orthorhombic TlFeBr3 (Pnma) / r2SCAN+U+rVV10 / vibrational free energy (50 K) 17 meV/atom / vibrational free energy (100 K) 8 meV/atom / vibrational free energy (200 K) -24 meV/atom / vibrational free energy (298 K) -67 meV/atom / vibrational free energy (600 K) -245 meV/atom / vibrational free energy (1000 K) -541 meV/atom
trigonal PrCrTeO6 (P-31c), at 600 K / r2SCAN+U / lattice thermal conductivity within one 100 nm grain (a) 3.6 W/(m K) / lattice thermal conductivity within one 100 nm grain (b) 3.6 W/(m K) / lattice thermal conductivity within one 100 nm grain (c) 2.8 W/(m K)
tetragonal BiCu2AlSe4 (I-42m) / r2SCAN+rVV10 (remark: without LO-TO splitting) / top optical phonon 361 cm⁻¹
orthorhombic chromium pentafluoride (Pbcm) / r2SCAN+U+rVV10 / mean phonon frequency (Cr) 398 cm-1 / mean phonon frequency (F) 335 cm-1
WMo2Se6 (P3m1) / r2SCAN+rVV10 / volume 21.3 Å³ per atom
tetragonal Zr2Cu2In (P4_2/mnm) / r²SCAN / rms displacement along one axis at 298 K (Zr) 0.073 Å / rms displacement along one axis at 298 K (Cu) 0.080 Å / rms displacement along one axis at 298 K (In) 0.081 Å
DySb (Fm-3m), holes / r2SCAN + SOC (remark: The undoped crystal's own electrons and holes change the coefficient by 10 μV/K or more up to 10²¹ per cm³ at 300 K, up to 10²¹ at 600 K and up to 10²¹ at 900 K, and the second set's often at heavier doping and lower temperature too. Those values, of which some even have their sign reversed, hang on the overlap, and on giving electrons and holes the same relaxation time. r2SCAN can close a real gap. In the DFT code and without spin-orbit coupling, HSE06 gives these bands no gap) / highest power factor over relaxation time (300 K) 0.067 ×10¹⁰ W/(m K² s) / highest power factor over relaxation time (600 K) 0.36 ×10¹⁰ W/(m K² s) / highest power factor over relaxation time (900 K) 1.0 ×10¹⁰ W/(m K² s)
tetragonal MgZrN2 (I4_1/amd), at 300 K / r²SCAN / frequency below which heat is carried (50%) 79 cm-1 / frequency below which heat is carried (90%) 322 cm-1
LiZnN (F-43m) / r²SCAN (remark: signs depend on the cell's orientation) / electrons' part of the Pockels coefficient (r41) 2.37 pm/V
cubic BaAl2 (Fd-3m) / r²SCAN / electron phonon coupling lambda 0.65 / three lowest branches share of lambda 17 % / superconducting temperature 3.6 K / superconducting temperature anisotropic 3.6 K / superconducting temperature by McMillan's formula 3.9 K / superconducting temperature by Allen and Dynes formula 4.0 K
orthorhombic BaLaAgSe3 (Cmcm), p-type conduction / r2SCAN + SOC / highest power factor over relaxation time (300 K) 6.0 ×10¹⁰ W/(m K² s) / highest power factor over relaxation time (600 K) 15 ×10¹⁰ W/(m K² s) / highest power factor over relaxation time (900 K) 25 ×10¹⁰ W/(m K² s)
BaPt2S3 (P41212) / r²SCAN (remark: signs depend on the cell's orientation) / Pockels coefficient (r41) -0.46 pm/V